First-principles data

[hybrid DFT (HSE06)] monoclinic ScPO₄ (P2₁/c) (remark: doubtful): mean electron mass = 0.83 electron masses
[DFT-PBEsol] orthorhombic Zr₂Co₂Sn (Cmmm) (remark: without LO-TO splitting): top optical phonon = 233 cm⁻¹